[hybrid DFT (HSE06)] Mo interstitial within a freestanding 2H-MoS2 monolayer: most stable charge with Fermi level in mid gap = 0.00 e, highest stable charge = 1 e, lowest stable charge = 0.00 e
[DFT (r2SCAN)] monoclinic zirconium dioxide, substitutional iridium on the zirconium site (remark: the spin is unsure): local moment on the Ir atom (charge +2, in its PAW sphere) = 1.57 μB, local moment on the Ir atom (charge 0, in its PAW sphere) = 0.72 μB
[r²SCAN+rVV10] (101) surface of α-cristobalite SiO2 with a single-silanol density of 4.9 nm⁻², Cl atom (bonded to Al; accepting an H bond from O; one of 2 alike) of intact adsorbed AlCl3, θ = 0.61 nm⁻²: bond length Cl-Al = 2.12 Å, hydrogen-bond length from H to its acceptor (accepted from O) = 2.41 Å, height above the adsorbate-free surface's top heavy atom = 1.6 Å
[LAK on r²SCAN geometries] amorphous InGaZnO4 of low density (5.53 g/cm³), Zn atom (neighbours O at 1.85, 1.85 and 2.11 Å; H at 1.82 Å; nearest metal Zn at 2.92 Å; 1.82 Å from the defect) at interstitial H (charge 0; as H on metal; nearest metals Zn at 1.8 Å, Zn at 1.8 Å, Zn at 2.8 Å, Ga at 3.1 Å and Ga at 3.1 Å) (remark: a learned potential made the glass; the structure isn't a minimum in HSE06; the isotropic part lacks core polarization; this form is never the stable one in HSE06): isotropic ⁶⁷Zn hyperfine coupling = -32.0 MHz, principal ⁶⁷Zn hyperfine value (smallest in size) = -16.2 MHz, principal ⁶⁷Zn hyperfine value (middle in size) = -32.8 MHz, principal ⁶⁷Zn hyperfine value (largest in size) = -47.1 MHz
[HSE06 (relaxed in HSE06)] an O vacancy in amorphous Ga-Zn oxide (Ga:Zn = 1:2) (remark: a learned potential made the glass; not checked against measurements; the RPA puts such levels lower in energy): standard deviation over sites of the transition level (+2/0) = 0.25 eV, standard deviation over sites of the transition level (+2/0, after any downhill hop at each charge) = 0.23 eV, standard deviation over sites of the transition level (+2/0, with both charges kept at one site) = 0.23 eV
[r²SCAN+rVV10] unsupported (-101) nanosheet comprising 8 cationic layers of m-HfO2 (P21/c), clean film held at -3% biaxial lattice strain (remark: not checked against measurements; the k-mesh can miss a band edge): electron affinity (from the bulk band edge, mean of both faces) = 2.41 eV
[DFT (PBEsol)] single Ti adatom on the Si-terminated surface of the FeB-type TiSi(110) slab, lowest-energy surface reconstruction found within the (1×1) cell (remark: the same calculation in r2SCAN missed its lab check on pure metals' adatoms; its lowest form is Ti on Si's site plus Si adatom; uses lower magnetic states in which it wasn't relaxed; this form of the face wouldn't be stable in equilibrium): migration barrier (along [001]) = 1.26 eV, activation energy of diffusion, formation plus migration (along [001], stoichiometric crystal at 300 °C) = 2.28 eV, migration barrier counted from the lowest metastable state on its path (along [001]) = 1.01 eV
[RPBE on rescaled PBEsol geometries] Ir (iridium) [Fm-3m], (221) slab, off-cut from (111), not reconstructed (remark: not checked against measurements): surface energy = 2.36 J/m²
[LAK] NiBi3 [Pnma], r2SCAN structure, axes b < a < c (remark: without dispersion, so weakly bound layers or chains may lie too far apart): ballistic conductance per area (across the (001) plane) = 0.246 ×10¹⁵ S/m², ballistic conductance per area (across the (100) plane) = 0.221 ×10¹⁵ S/m², ballistic conductance per area (across the (010) plane) = 0.448 ×10¹⁵ S/m², ballistic conductance per area (across the (110) plane) = 0.421 ×10¹⁵ S/m², ballistic conductance per area (across the (101) plane) = 0.232 ×10¹⁵ S/m², ballistic conductance per area (across the (011) plane) = 0.429 ×10¹⁵ S/m²
[transition-state theory on HSE06-D3(BJ)//r²SCAN+rVV10] amorphous TiO2 with 4.1 OH per nm², reaction EtOH → OEt* + H* (by O-H scission; EtOH = ethanol), 1.46 nm² cell, gas at 10 Pa (remark: r2SCAN+rVV10 missed its lab check on sticking probabilities; one patch of a glass that a learned potential made; the saddle may be that of another motion; with estimated vibrations): log10 of the rate constant of the reaction from the adsorbed state in s⁻¹ (250 °C) = 7.6
[ωB97X-D3(BJ)] gaseous Se(CF3)Cl⁺, doublet, cation of: chloro(trifluoromethyl)selenium: zero-point energy = 0.436 eV, lowest harmonic wavenumber = 33 cm-1, highest harmonic wavenumber = 1322 cm-1
[harmonic transition-state theory on r²SCAN+rVV10//rev-vdW-DF2] loss of the cyclic C(CHCH3)CHCHCHCHCH ligand from adsorbed Mo(cyclo-C(CHCH3)CHCHCHCHCH) to the Mo(321) surface, leaving Mo* (remark: the same calculation in rev-vdW-DF2 missed its lab check on barriers; no saddle, as the path falls straight to the products): log10 of the forward rate constant in s⁻¹ (200 °C) = 11.1, log10 of the forward rate constant in s⁻¹ (300 °C) = 11.4, log10 of the forward rate constant in s⁻¹ (400 °C) = 11.6, log10 of the backward rate constant in s⁻¹ (300 °C, per site at unit coverages) = 8.3
[optB88-vdW//r²SCAN+rVV10] bare Cu(111), inhibitor layer of benzotriazole (bound by benzotriazole → C6H4N3* + ½ H2), 1.48 nm² cell (remark: r2SCAN+rVV10 missed its lab check on layers' densities and losses): reaction energy per added molecule (from 4 to 4.7 per nm²) = -0.95 eV, reaction energy per added molecule (from 4.7 to 5.4 per nm²) = 0.53 eV
[transition-state theory on rev-vdW-DF2//r²SCAN+rVV10] Ru (0001), bare, reaction [C2H2N3]H* + Ru(EtCp)2 → [C2H2N3]Ru(EtCp)* + EtCpH (Ru(EtCp)2 = bis(ethylcyclopentadienyl)ruthenium) at a full inhibitor layer of 1,2,4-triazole (bound by triazole → C2H3N3*; 3.8 per nm²), 1.57 nm² periodic slab, gas held at 10 Pa (remark: not checked against measurements; the product can fall back, so it assumes a further step that takes 1 s; with estimated vibrations): log10 of the net rate per site in s⁻¹, ignoring competing reactions (150 °C) = -31.0, log10 of the net rate per site in s⁻¹, ignoring competing reactions (250 °C) = -26.4, log10 of the net rate per site in s⁻¹, ignoring competing reactions (350 °C) = -22.0
[r²SCAN+rVV10] clean (2×1)-reconstructed Si0.5Ge0.5(001) under −2.0% epitaxial strain, matched to Si, reaction SiH2Cl2(g) → SiHCl2* + H* (dissociative adsorption) at the two atoms of one dimer (bare Ge and bare Ge), surface cell area 2.36 nm² (remark: one random arrangement of the alloy): Si-Ge distance at the transition state (a bond that the reaction forms) = 2.65 Å, H-Ge distance at the transition state (a bond that the reaction forms) = 1.69 Å, Si-H distance at the transition state (a bond that the reaction breaks) = 1.71 Å, lower bound on the transition state's imaginary frequency = 121 cm-1
[DFT (r2SCAN)] β-gallium(III) oxide, substitutional tantalum on the gallium site, charge-state-specific ground-state geometry (remark: the supercell may bias an open shell's anisotropy; not checked against measurements): lowest principal value of the elastic dipole (positive if it expands the crystal) (charge +1, Fermi level at the valence band top) = 5.7 eV, middle principal value of the elastic dipole (positive if it expands the crystal) (charge +1, Fermi level at the valence band top) = 6.5 eV, highest principal value of the elastic dipole (positive if it expands the crystal) (charge +1, Fermi level at the valence band top) = 11.6 eV
[r²SCAN+rVV10] stepped (0001) surface of 4H-SiC (bilayer step height), all other surface sites capped by H, reaction N2(g) → N2* (addition to dangling bonds; one N atom bonds to each site) at an atom of a step's edge and the lower terrace's nearest (bare C and bare Si), surface cell area 2.62 nm² (remark: one of the step's bonds has already formed): zero-point correction to the adsorption energy before reaction = 0.09 eV
[HSE06-D3(BJ)//r²SCAN+rVV10] amorphous Si3N4 with 4.3 NH2 and 4.3 NH per nm², reaction Ru(tmm)(CO)3 → Ru(tmm)(CO)2* + CO (Ru(tmm)(CO)3 = tricarbonyl(trimethylenemethane)ruthenium) at a full inhibitor layer of acetylacetone (enol) (bound by Hacac + NH2* → C5H7O2* + NH3; 3.4 per nm²), 1.16 nm² cell (remark: not checked against measurements; from a constrained structure, not a true saddle; its edge-sharing tetrahedra may be unusually reactive; one patch of a glass that a learned potential made; the slab has a lower form): transition-state energy (relative to the separated reactants) = 6.04 eV, activation barrier (from the adsorbed state) = 6.54 eV, shift of the transition-state energy by the inhibitor (inhibited less uninhibited surface, each at its best site) = 5.20 eV
[DFT (r2SCAN)] amorphous InGaZnO_x (In/Ga/Zn molar ratio 4/1/1), 102 O atoms, quenched structure 1, no defects (remark: such values missed their lab check; a learned potential made the glass): mean size of the quadrupole coupling C_Q of ¹⁷O (over all) = 3.28 MHz, mean size of the quadrupole coupling C_Q of ¹⁷O (over the 44 bonded to 3 metals) = 4.52 MHz, mean size of the quadrupole coupling C_Q of ¹⁷O (over the 58 bonded to 4 metals) = 2.34 MHz
[binary-encounter-Bethe (BEB) theory on Hartree-Fock orbitals with an ωB97M-V threshold] gaseous ZnEtCl, name: chloro(ethyl)zinc (remark: not checked against measurements): electron-impact ionization rate coefficient (Maxwellian electrons, kT = 2 eV) = 2.2e-16 m³/s, electron-impact ionization rate coefficient (Maxwellian electrons, kT = 3 eV) = 2e-15 m³/s, electron-impact ionization rate coefficient (Maxwellian electrons, kT = 5 eV) = 1.4e-14 m³/s, electron-impact ionization rate coefficient (Maxwellian electrons, kT = 10 eV) = 7.6e-14 m³/s
[ωB97M-V/C-PCM//B3LYP-D4] aqueous oxidation of the Si-C bond of SiF3-CH3 (a cluster model of a low-k organosilicate) by peracetic acid, 3 more waters included explicitly, 1 mol dm⁻³ etchant, oxidation proceeds stepwise (remark: this method missed its lab check; probably too high, as this functional overestimates saddles with a long O-O bond): Gibbs energy of the second transition state relative to the separated reactants (C-O forms, Si-C breaks and O-O breaks, 25 °C) = 158.1 kJ/mol
[r²SCAN+rVV10] H-covered Si(001)-2×1 with unrebonded SB steps, reaction Ge2H6(g) + H* → GeH3* + GeH4(g) (exchange with a surface group; the molecule's Ge atom gives one of its own H atoms to the leaving group, and takes the surface's) at a surface Si atom at a step's edge, 4.73 nm² cell: length of the new Ge-Si bond in the product = 2.39 Å, length of the new Ge-H bond in the product = 1.53 Å
[RPBE//r²SCAN+rVV10] MnCl2 (10-14), reaction Mn(NH3)* + 2 Cl* → Mn vacancy + MnCl2(NH3)(g) at a top Mn atom (originally bonded to 5 Cl), surface unit cell of 1.58 nm² (remark: not checked against measurements): desorption energy of the etch product = 0.91 eV
[HSE06 (relaxed in HSE06)] H2O/2OH defect from one additional water molecule in amorphous In-Ga-Zn-O (cation composition 1:2:1), at a site beside a void where it rests at charge 0 as two hydroxyls, with O bonded to In at 2.12 Å, In at 2.13 Å, and O bonded to Ga at 1.92 Å, Ga at 1.99 Å, Fermi level at the conduction band minimum, against water vapour (remark: a learned potential made the glass; not checked against measurements, and a related check on crystals missed; without dispersion; one site in one model; includes a lasting rearrangement of the glass): formation energy (charge 0) = -1.24 eV